Task: estimate the DD-PBE0 on HSE06 geometries result for N$_{O}$ in bixbyite indium(III) oxide (Ia-3) (charge +2, spin 1/2, about C1 symmetry, nucleus: In with 5 O at 2.09 to 2.19 Å, 3.45 Å from the atom with the most spin).
Answer: quadrupole coupling eQVzz/h of ¹¹⁵In 290 MHz and net spin on the atom (in its Voronoi cell) 0.000 electrons

Task: estimate the PBEsol on HSE06 geometries result for a nearest-neighbor In$_{Hf}$–N$_{O}$ pair in monoclinic hafnia (P2$_{1}$/c) (charge -1, spin 1/2, on the O site with 3 Hf at a mean 2.08 Å, about C1 symmetry, nucleus: In with 1 N at 2.11 Å and 5 O at 2.11 to 2.26 Å, part of the defect, 2.11 Å from the atom with the most spin) (remark: this charge is never the stable one).
Answer: quadrupole coupling eQVzz/h of ¹¹⁵In -173 MHz and net spin on the atom (in its Voronoi cell) -0.001 electrons

Task: estimate the DD-PBE0 on HSE06 geometries result for Mg on Zn's site next to W on In's site in InGaZnO4 (P2/m) (Ga and Zn ordered in rows, charge +1, spin 1, on the In site with 6 O at a mean 2.19 Å, about C1 symmetry, nucleus: In with 6 O at 2.15 to 2.23 Å, 3.32 Å from the atom with the most spin) (remark: sensitive to the k-mesh).
Answer: quadrupole coupling eQVzz/h of ¹¹⁵In 150 MHz and net spin on the atom (in its Voronoi cell) 0.018 electrons